Ag$_{2}$CuIn (F$\bar{4}$3m, cubic) was studied in HSEsol, where its calculated band gap equals 0.00 eV.

Y$_{4}$AsP$_{2}$Se (P2/m, monoclinic) ((001) biaxial strain, ε = +0.75%) was studied in DFT-HSE06, where its calculated band gap equals 0.00 eV.